Computed values

the reaction Rh(CH2CHCHCH2)(Cp)* → Rh(cyclo[CCHCHCHCH])(CH2CHCHCH2)* + H* on Rh(211) precovered with 7.3 CO per nm², 1.78 nm² cell; harmonic transition-state theory on optB88-vdW//rev-vdW-DF2 (remark: the same calculation in rev-vdW-DF2 missed its lab check on clean surfaces' barriers; may be too fast, as any rise to the separated fragments isn't counted); log10 of the forward rate coefficient in s⁻¹ at 200 °C: 0.1; log10 of the forward rate coefficient in s⁻¹ at 300 °C: 2.3; log10 of the forward rate coefficient in s⁻¹ at 400 °C: 3.9; log10 of the reactive uptake coefficient at 300 °C, excluding site blocking by the layer: 0.0